compound; space group; theory; remark; net magnetic moment [μB per atom]
ThIr3B2; P6/mmm; r2SCAN meta-GGA; -; 0.00
orthorhombic RhV; Cmmm; r2SCAN meta-GGA; the magnetic order is undecided; 0.00